DFT results

We ran r2SCAN meta-GGA on orthorhombic K₄NaAlO₄ in I222 and found that its density is 2.61 g/cm³ and its cohesive energy is 3.85 eV/atom. We ran r²SCAN+rVV10 on cubic La₃InCl₃ in Pm3̄m and found that its density is 4.69 g/cm³, its energy above competing phases is 77 meV/atom, its cohesive energy is 4.54 eV/atom and its states at Fermi level is 0.25 per eV per atom. When the rock salt ScC(311) surface in Fm3̄m (another cut) is calculated with DFT (PBE), the surface energy is 0.77 J/m². When tetragonal SmNiBi₂ in P4/nmm is calculated with r2SCAN meta-GGA, the volume is 30.3 Å³ per atom. We ran r²SCAN+rVV10 on CsLiRu2As2 in P4mm and found that its net moment is 0.00 μB per atom. When the orthorhombic BaNiSi(103) surface in Pnma (no spin) is calculated with r2SCAN meta-GGA, the surface energy is 0.78 J/m². We ran r2SCAN meta-GGA on orthorhombic Mo₁₂Al₃Si in Pmmm and found that its volume is 15.0 Å³ per atom. When Sr2MnFeO6 in Fm-3m is calculated with r²SCAN+U, the density is 5.57 g/cm³, the energy above competing phases is 26 meV/atom and the states at Fermi level is 0.31 per eV per atom.